When an MFM capacitor at 0 V (ferroelectric: Pca21 Hf0.5Zr0.5O2 (001), both electrodes: Si-terminated CoSi2 (001)) (8 cation planes thick, ordered alloy, fluorite-type CoSi2 strained to fit the film, abrupt single-domain model, polarization counted from cubic fluorite, with 1/2 O added and 1/2 H added for each outermost cation at its top interface, polarized away from the top interface, at the interface that the polarization points toward) is calculated with r2SCAN+rVV10 (remark: not checked against measurements; the electrode is strained by up to 5.1%; an electrode reconstructed), the areal number density of film Hf to electrode Si contacts is 15.1 per nm², the minimum distance between Hf in the film and Si in the electrode is 2.86 Å and the average Hf(film)–Si(electrode) contact distance is 2.99 Å.